DFT results

## amorphous In-Ga-Zn-O (In:Ga:Zn = 1:1:2), Ga atom (bonded to 4 O; 2.23 Å from the defect) at an O vacancy (charge +2; the missing O was bonded to 2 Ga and 1 Zn; nearest metals Zn at 1.9 Å, Ga at 2.2 Å, Zn at 2.5 Å, Zn at 2.6 Å and Ga at 2.9 Å)
r2SCAN results
remark: not checked against measurements; a learned potential made the glass; includes a lasting rearrangement of the glass; without the cell's charged background, about 0.2 eV higher per unit of positive charge; with the core hole its sign may differ
initial-state gallium 1s core-electron binding energy minus its mean value in the film without defects: 0.53 eV
initial-state Ga 1s core-level binding energy shift relative to the same atom in the defect-free structure: 0.34 eV

## amorphous In-Ga-Zn-O (In:Ga:Zn = 4:2:3), Ga atom (bonded to 4 O; 3.48 Å from the defect) at an O vacancy holding two H (charge 0; as two H on metals; the missing O was bonded to 3 In; nearest metals In at 2.0 Å, In at 2.2 Å, In at 2.3 Å, Ga at 3.0 Å and Zn at 3.1 Å)
r2SCAN results
remark: not checked against measurements; a learned potential made the glass; with the core hole its sign may differ
initial-state gallium 1s core-electron binding energy minus its mean value in the film without defects: -0.01 eV
initial-state Ga 1s core-level binding energy shift relative to the same atom in the defect-free structure: -0.03 eV

## low-density a-InGaZnO4 model with ρ = 5.53 g·cm⁻³, Ga atom (neighbours O at 1.79, 1.82, 1.85 and 1.94 Å; nearest metal Ga at 3.01 Å; 2.51 Å from the defect) at interstitial H (charge +1; as a hydroxyl; nearest metals Zn at 2.5 Å, Ga at 2.5 Å, Zn at 2.5 Å, Ga at 2.7 Å and Zn at 3.0 Å)
r2SCAN results
remark: not checked against measurements; a learned potential made the glass; without the cell's charged background, about 0.2 eV higher per unit of positive charge; with the core hole its sign may differ
initial-state gallium 1s core-electron binding energy minus its mean value in the film without defects: 0.41 eV
initial-state Ga 1s core-level binding energy shift relative to the same atom in the defect-free structure: 0.66 eV

## amorphous In-Ga-Zn-O (In:Ga:Zn = 2:1:1), Ga atom (bonded to 5 O; 2.48 Å from the defect) at an O vacancy (charge 0; the missing O was bonded to 2 Ga and 1 Zn; nearest metals Zn at 1.5 Å, Ga at 1.6 Å, Ga at 2.3 Å, Ga at 2.5 Å and Ga at 3.4 Å)
r2SCAN results
remark: not checked against measurements; a learned potential made the glass; with the core hole its sign may differ
initial-state gallium 1s core-electron binding energy minus its mean value in the film without defects: -0.24 eV
initial-state Ga 1s core-level binding energy shift relative to the same atom in the defect-free structure: 0.20 eV

## amorphous In-Ga-Zn-O (In:Ga:Zn = 1:2:1), Ga atom (bonded to 5 O; 2.42 Å from the defect) at interstitial H (charge -1; as a hydroxyl; nearest metals Ga at 2.4 Å, Zn at 2.5 Å, Zn at 2.5 Å, In at 2.6 Å and Ga at 2.8 Å)
r2SCAN results
remark: not checked against measurements; a learned potential made the glass; metals trap two of the electrons, and in HSE06 such forms are almost never as stable as charge +1; without the cell's charged background, about 0.2 eV higher per unit of positive charge; with the core hole its sign may differ
initial-state gallium 1s core-electron binding energy minus its mean value in the film without defects: 0.46 eV
initial-state Ga 1s core-level binding energy shift relative to the same atom in the defect-free structure: 0.32 eV

## amorphous In-Ga-Zn oxide (In:Ga:Zn = 1:4:1), Ga atom (bonded to 4 O; 3.20 Å from the defect) at an O vacancy (charge 0; the missing O was bonded to 3 Ga; nearest metals Ga at 1.6 Å, Ga at 1.7 Å, Ga at 2.4 Å, Ga at 2.8 Å and Ga at 3.2 Å)
r2SCAN results
remark: not checked against measurements; a learned potential made the glass; with the core hole its sign may differ
initial-state gallium 1s core-electron binding energy minus its mean value in the film without defects: -0.24 eV
initial-state Ga 1s core-level binding energy shift relative to the same atom in the defect-free structure: 0.03 eV

## amorphous Ga-Zn oxide (Ga:Zn = 1:2), Ga atom (bonded to 4 O; 3.11 Å from the defect) at an O vacancy (charge +2; the missing O was bonded to 4 Zn; nearest metals Zn at 2.2 Å, Zn at 2.6 Å, Zn at 3.0 Å, Ga at 3.1 Å and Zn at 3.2 Å)
r2SCAN results
remark: not checked against measurements; a learned potential made the glass; without the cell's charged background, about 0.2 eV higher per unit of positive charge; with the core hole its sign may differ
initial-state gallium 1s core-electron binding energy minus its mean value in the film without defects: 0.37 eV
initial-state Ga 1s core-level binding energy shift relative to the same atom in the defect-free structure: -0.04 eV

## gallium zinc oxide (amorphous, 2 Ga per 1 Zn), Ga atom (bonded to 4 O and 1 H; to 5 O without the defect; 1.79 Å from the defect) at an O vacancy holding one H (charge +1; as H on metal; the missing O was bonded to 3 Ga; nearest metals Ga at 1.8 Å, Ga at 2.0 Å, Ga at 2.3 Å, Zn at 3.2 Å and Ga at 3.3 Å)
r2SCAN results
remark: not checked against measurements; a learned potential made the glass; without the cell's charged background, about 0.2 eV higher per unit of positive charge; with the core hole its sign may differ
initial-state gallium 1s core-electron binding energy minus its mean value in the film without defects: 0.76 eV
initial-state Ga 1s core-level binding energy shift relative to the same atom in the defect-free structure: 0.47 eV

## indium gallium oxide (amorphous, 1 In per 2 Ga), Ga atom (bonded to 5 O and 1 H; to 5 O without the defect; 1.76 Å from the defect) at an O vacancy holding one H (charge +1; as H on metal; the missing O was bonded to 2 In and 2 Ga; nearest metals Ga at 1.8 Å, Ga at 2.2 Å, In at 2.3 Å, In at 2.7 Å and Ga at 3.5 Å)
r2SCAN results
remark: not checked against measurements; a learned potential made the glass; includes a lasting rearrangement of the glass; without the cell's charged background, about 0.2 eV higher per unit of positive charge; with the core hole its sign may differ
initial-state gallium 1s core-electron binding energy minus its mean value in the film without defects: 0.18 eV
initial-state Ga 1s core-level binding energy shift relative to the same atom in the defect-free structure: 0.05 eV

## amorphous Ga2O3 (a-Ga2O3), Ga atom (bonded to 4 O; 3.13 Å from the defect) at an O vacancy (charge 0; the missing O was bonded to 3 Ga; nearest metals Ga at 1.1 Å, Ga at 1.7 Å, Ga at 2.6 Å, Ga at 3.1 Å and Ga at 3.5 Å)
r2SCAN results
remark: not checked against measurements; a learned potential made the glass; with the core hole its sign may differ
initial-state gallium 1s core-electron binding energy minus its mean value in the film without defects: 0.33 eV
initial-state Ga 1s core-level binding energy shift relative to the same atom in the defect-free structure: 0.20 eV

## indium gallium oxide (amorphous, 1 In per 1 Ga), Ga atom (bonded to 5 O; to 4 O without the defect; 3.80 Å from the defect) at interstitial H (charge -1; as a hydroxyl; nearest metals In at 2.4 Å, In at 2.5 Å, Ga at 2.8 Å, In at 2.9 Å and In at 3.0 Å)
r2SCAN results
remark: not checked against measurements; a learned potential made the glass; it may ionize in a larger cell; metals trap two of the electrons, and in HSE06 such forms are almost never as stable as charge +1; includes a lasting rearrangement of the glass; without the cell's charged background, about 0.2 eV higher per unit of positive charge; with the core hole its sign may differ
initial-state gallium 1s core-electron binding energy minus its mean value in the film without defects: 0.07 eV
initial-state Ga 1s core-level binding energy shift relative to the same atom in the defect-free structure: -0.21 eV

## amorphous In-Ga-Zn-O (In:Ga:Zn = 1:3:2), Ga atom (bonded to 4 O; 3.20 Å from the defect) at an O vacancy holding one H (charge +1; as H on metal; the missing O was bonded to 2 Ga and 1 Zn; nearest metals Ga at 2.0 Å, Ga at 2.0 Å, Zn at 2.9 Å, Ga at 3.2 Å and Ga at 3.3 Å)
r2SCAN results
remark: not checked against measurements; a learned potential made the glass; without the cell's charged background, about 0.2 eV higher per unit of positive charge; with the core hole its sign may differ
initial-state gallium 1s core-electron binding energy minus its mean value in the film without defects: -0.16 eV
initial-state Ga 1s core-level binding energy shift relative to the same atom in the defect-free structure: -0.11 eV

## gallium zinc oxide (amorphous, 1 Ga per 5 Zn), Ga atom (bonded to 4 O; 2.66 Å from the defect) at an O vacancy (charge +2; the missing O was bonded to 1 Ga and 3 Zn; nearest metals Zn at 2.3 Å, Zn at 2.4 Å, Ga at 2.7 Å, Zn at 2.7 Å and Zn at 3.2 Å)
r2SCAN results
remark: not checked against measurements; a learned potential made the glass; without the cell's charged background, about 0.2 eV higher per unit of positive charge; with the core hole its sign may differ
initial-state gallium 1s core-electron binding energy minus its mean value in the film without defects: 0.30 eV
initial-state Ga 1s core-level binding energy shift relative to the same atom in the defect-free structure: 0.27 eV

## amorphous In-Ga-Zn-O (In:Ga:Zn = 2:2:1), Ga atom (bonded to 4 O; 3.82 Å from the defect) at interstitial H (charge -1; as H on metal; nearest metals Ga at 1.6 Å, In at 2.5 Å, Zn at 3.3 Å, Zn at 3.3 Å and In at 3.3 Å)
r2SCAN results
remark: not checked against measurements; a learned potential made the glass; usually not the lowest form at this charge; without the cell's charged background, about 0.2 eV higher per unit of positive charge; with the core hole its sign may differ
initial-state gallium 1s core-electron binding energy minus its mean value in the film without defects: 0.02 eV
initial-state Ga 1s core-level binding energy shift relative to the same atom in the defect-free structure: 0.02 eV

## gallium zinc oxide (amorphous, 5 Ga per 1 Zn), Ga atom (bonded to 4 O; 3.76 Å from the defect) at interstitial H (charge +1; as a hydroxyl; nearest metals Ga at 2.4 Å, Zn at 2.4 Å, Ga at 2.6 Å, Ga at 3.1 Å and Ga at 3.2 Å)
r2SCAN results
remark: not checked against measurements; a learned potential made the glass; without the cell's charged background, about 0.2 eV higher per unit of positive charge; with the core hole its sign may differ
initial-state gallium 1s core-electron binding energy minus its mean value in the film without defects: 0.42 eV
initial-state Ga 1s core-level binding energy shift relative to the same atom in the defect-free structure: 0.13 eV

## amorphous In-Ga-Zn-O (In:Ga:Zn = 5:1:3), Ga atom (bonded to 4 O; 3.22 Å from the defect) at interstitial H (charge -1; as a hydroxyl; nearest metals Ga at 2.4 Å, Ga at 2.6 Å, Zn at 2.6 Å, In at 2.7 Å and In at 2.8 Å)
r2SCAN results
remark: not checked against measurements; a learned potential made the glass; it may ionize in a larger cell; metals trap two of the electrons, and in HSE06 such forms are almost never as stable as charge +1; includes a lasting rearrangement of the glass; without the cell's charged background, about 0.2 eV higher per unit of positive charge; with the core hole its sign may differ
initial-state gallium 1s core-electron binding energy minus its mean value in the film without defects: -0.37 eV
initial-state Ga 1s core-level binding energy shift relative to the same atom in the defect-free structure: -0.37 eV